We ran PBE on CeRhIn5 (P4/mmm) (-3.6% biaxial strain in the (001) plane, other dimensions held) and found that its total magnetic moment per atom is 0.11 μB per atom.